Within PBEsol, the (100) surface of BaClBr (P4/nmm) (9.9 Å film) is found to have a conduction band minimum below the vacuum level of 2.46 eV.
Within PBEsol, the (110) surface of AlSb (F-43m) (13.1 Å film) is found to have a conduction band minimum below the vacuum level of 4.29 eV. As measured, the (110) surface of AlSb (F-43m) has an electron affinity of 3.65 eV (single crystal, (110) face, photoelectric threshold minus gap).
The (001) surface of ZrGeO₄ (zirconium orthogermanate) (I4₁/a) (t_film = 10.5 Å) was studied in HSE06@PBE, where its conduction band minimum below the vacuum level equals 2.96 eV.
the Zn₂SSe (112̄0) surface (R3m) (t_film = 3.9 Å) was studied in LDA, where its conduction band minimum below the vacuum level equals 3.31 eV.
Within HSE06@PBE, the ferroelectric LN (112̄0) surface (t_film = 10.3 Å) is found to have a conduction band minimum below the vacuum level of 3.09 eV. In experiments on LiNbO3 (R3c), the electron affinity is 1.5 eV.
Within PBEsol, an atomically thin sheet of ScBiSb₂Te₆ (remark: doubtful) is found to have a conduction band minimum below the vacuum level of 4.55 eV.
Within HSE06, the Ba₂S₃ (110) surface (I4₁md) (t_film = 8.6 Å) is found to have a conduction band minimum below the vacuum level of 1.63 eV.
Within optB88-vdW, the (112̄0) surface of CdSnAs₂ (cadmium tin diarsenide) (R3̄m) (t_film = 4.0 Å) is found to have a conduction band minimum below the vacuum level of 4.08 eV. In the lab, CdSnAs2 (I-42d) shows an electron affinity of 4.9 eV.
The (100) surface of KLaHf2O6 (I-42m) (11.4 Å film) was studied in r2SCAN, where its conduction band minimum below the vacuum level equals 1.87 eV.
the Al₂PSb (112̄0) surface (R3m) (t_film = 18.5 Å) was studied in r²SCAN+D3(BJ), where its conduction band minimum below the vacuum level equals 4.26 eV.
Within r²SCAN+D3(BJ), an atomically thin sheet of In₄Te₂SeS (Cm) (2 ML) (remark: doubtful) is found to have a conduction band minimum below the vacuum level of 4.15 eV.
Within WC, the (112̄0) surface of CdGeN₂ (cadmium germanium nitride) (P3m1) (t_film = 4.9 Å) is found to have a conduction band minimum below the vacuum level of 5.02 eV.